Crystal; Space group; Case; Method; Remark; Result
cubic Hg₃Tl; #221; crystal structure from r2SCAN; LAK; -; "ballistic conductance per area (across the (001) plane) 0.505 ×10¹⁵ S/m²; ballistic conductance per area (across the (110) plane) 0.513 ×10¹⁵ S/m²; ballistic conductance per area (across the (111) plane) 0.522 ×10¹⁵ S/m²"
bare Rh(111); -; "surface Rh atom (bonded to 9 Rh, and to F of the adsorbate; 0.1 Å above the adsorbate-free surface's top heavy atom; one of 3 alike) beside intact adsorbed WF6, coverage 1.01 per nm²"; r2SCAN+rVV10; -; "shortest bond length Rh-Rh 2.64 Å; longest bond length Rh-Rh 2.73 Å; bond length Rh-F (to the adsorbate) 2.17 Å"
gaseous NH2F; -; name: fluoroamine; B2GP-PLYP-D3(BJ)//ωB97X-D3(BJ); not checked against measurements; "adiabatic ionization energy 10.33 eV; adiabatic electron affinity (the anion is in loosely held pieces) 1.37 eV; anion vertical detachment energy (the anion is in loosely held pieces) 4.19 eV"
hexagonal palladium silicide; #189; -; r2SCAN + defect scattering theory; "not checked against measurements; the crystal distorts easily, so it may depend on the cell; a host atom left its site as it relaxed; may depend on the cell's size; may not be converged with the cell's size"; residual resistivity per at.% of excess Si (dilute limit, with interstitial Si as the compensating defect) 56.7 μΩ cm
gas-phase dissociation InMe(SH) → In(SH) + CH3; -; -; PBE0-D3(BJ)//ωB97X-D3(BJ); not checked against measurements; bond dissociation energy at 0 K 0.86 eV
aqueous-phase reaction Ni(C₄H₄O₆)(H₂O)₅ → Ni(C₄H₃O₆)(H₂O)₃⁻ + 2 H₂O + H⁺; -; ligand, in any protonation state: L-tartrate; r2SCAN-D4/SMD//B3LYP-D4 with no outer waters and a literature proton hydration energy; "the same calculation in ωB97M-V/SMD missed its lab check; the method's mean absolute error on like measurements is 4.0 log units"; pKa at 25 °C 11.1
Ir3/Cu(111); -; minimum-energy configuration found, non-reacted with the surface; r2SCAN+rVV10; this method missed its lab check; "binding energy per atom against isolated adatoms (positive if bound) 1.16 eV; energy to detach one atom as an isolated adatom 1.76 eV; energy per atom relative to the bulk metal 2.23 eV; binding energy per atom against free atoms (positive if bound) 5.35 eV"
SiH₂I₂* ⟶ SiH₂I* + I* at the Ni-terminated (100) facet of δ-phase Ni₂Si (lattice constants b < a < c); -; -; harmonic transition-state theory on rev-vdW-DF2; "this method missed its lab check on barriers; it probably has a faster way to split"; log10 of the reaction probability per collision from the gas (300 °C) 0.0
ferroelectric Pca2_1 Hf₀.₅Zr₀.₅O₂(001) film sandwiched between N-terminated NbN(111) electrodes under short-circuit conditions; -; d = 8 cation planes, ordered cation sublattice, B1-phase NbN strained to be commensurate with the film, one domain, abrupt junctions, P referred to the cubic fluorite parent phase; r2SCAN+rVV10; "not checked against measurements; an electrode reconstructed"; out-of-plane polarization in the film's middle as a share of the bulk's 130 %
a-SiO₂ surface with OH coverage of 4.1 nm⁻²; -; "etch step (*O)SiF3 + H2O(g) + H2O(g) → *OH + H2O(g) + SiF3(OH)(g) (H2O breaking the last Si-O back bond, with a second H2O as the proton's relay; once the site has reacted with 2 HF), at the Si atom initially coordinated to three F at 1.56, 1.57 and 1.57 Å and one O at 1.60 Å, breaking the 1.60 Å bond, 1.45 nm² supercell"; HSE06-D3(BJ)//r2SCAN+rVV10 with a CCSD(T) cluster correction; "r2SCAN+rVV10 missed its lab check on barriers; one patch of a glass that a learned potential made; one site of one small amorphous model; the surface is metastable, as it has a lower form"; "activation barrier (from the adsorbed state) 0.76 eV; transition-state energy (relative to the separated reactants) -0.33 eV; reverse barrier (from the adsorbed products) 0.32 eV; overall barrier (largest rise from any state to a later one, desorption included) 1.28 eV"
gaseous AlH3(AsH3); -; -; PBE0-D3(BJ); -; "dipole moment 3.65 D; HOMO energy -7.91 eV; calculated HOMO-LUMO gap 7.02 eV; zero-point energy 115.0 kJ/mol; standard entropy at 298 K 310 J/(mol K); harmonic wavenumber of the strongest infrared band 687 cm-1"
aqueous reaction of water with the SiGe model cluster GeH(GeH₃)(SiH₃)-SiH₃ that breaks the Ge–Si bond; -; +3 explicit H2O, pure H2O, direct, no adduct; ωB97M-V/C-PCM//B3LYP-D4; "this method missed its lab check; in ωB97M-V/SMD it lies below a neighboring minimum, so is no barrier from that side"; Gibbs energy of the second transition state relative to the separated reactants (2 H transfers, 25 °C) 204.0 kJ/mol